Computed values

crystal & symmetry & method & result \\
\hline
YbSc3(BO3)4 & No. 2 & r²SCAN & electron occupation of the 5d subshell per ytterbium atom 1.1; centre of gravity of the occupied Yb 5d states with respect to the top of the valence band -3.57 eV; electron occupation of the 4f subshell per ytterbium atom 13; centre of gravity of the occupied Yb 4f states with respect to the top of the valence band -1.28 eV; electron occupation of the 3d subshell per scandium atom 1.1; centre of gravity of the occupied Sc 3d states with respect to the top of the valence band -3.27 eV \\
La3Ag2Au4 & No. 12 & r²SCAN & electron occupation of the 5d subshell per lanthanum atom 2.2; barycentre of the filled part of the La 5d band referenced to the Fermi energy -2.52 eV; electron occupation of the 4f subshell per lanthanum atom 0.2; barycentre of the filled part of the La 4f band referenced to the Fermi energy -2.15 eV; electron occupation of the 4d subshell per silver atom 9.8; barycentre of the filled part of the Ag 4d band referenced to the Fermi energy -5.03 eV \\
Au5Zn5Ga2 & No. 2 & r²SCAN & electron occupation of the 4p subshell per gallium atom 2.8; barycentre of the filled part of the Ga 4p band referenced to the Fermi energy -3.74 eV \\
TlRh(SO4)2 & No. 12 & r²SCAN & electron occupation of the 6s subshell per thallium atom 2.0; centre of gravity of the occupied Tl 6s states with respect to the top of the valence band -2.82 eV; electron occupation of the 6p subshell per thallium atom 0.4; centre of gravity of the occupied Tl 6p states with respect to the top of the valence band -4.85 eV; electron occupation of the 4d subshell per rhodium atom 7.3; centre of gravity of the occupied Rh 4d states with respect to the top of the valence band -2.19 eV \\
Y4MgAu5 & P4/mmm & r²SCAN & electron occupation of the 4d subshell per yttrium atom 2.2; barycentre of the filled part of the Y 4d band referenced to the Fermi energy -2.69 eV; electron occupation of the 5d subshell per gold atom 9.6; barycentre of the filled part of the Au 5d band referenced to the Fermi energy -5.05 eV \\
MgAu3Zn & No. 11 & r²SCAN & electron occupation of the 5d subshell per gold atom 9.8; barycentre of the filled part of the Au 5d band referenced to the Fermi energy -4.85 eV; electron occupation of the 3d subshell per zinc atom 10; barycentre of the filled part of the Zn 3d band referenced to the Fermi energy -7.71 eV \\
Sc4FeCu & No. 123 & r²SCAN & electron occupation of the 3d subshell per scandium atom 1.9; barycentre of the filled part of the Sc 3d band referenced to the Fermi energy -1.32 eV; electron occupation of the 3d subshell per iron atom 6.8; barycentre of the filled part of the Fe 3d band referenced to the Fermi energy -1.94 eV; electron occupation of the 3d subshell per copper atom 9.7; barycentre of the filled part of the Cu 3d band referenced to the Fermi energy -3.49 eV \\
Ba2MgZn3Al4 & No. 115 & r²SCAN & electron occupation of the 5p subshell per barium atom 6.0; barycentre of the filled part of the Ba 5p band referenced to the Fermi energy -13.25 eV; electron occupation of the 3d subshell per zinc atom 10; barycentre of the filled part of the Zn 3d band referenced to the Fermi energy -7.21 eV; electron occupation of the 3p subshell per aluminum atom 3.0; barycentre of the filled part of the Al 3p band referenced to the Fermi energy -1.94 eV \\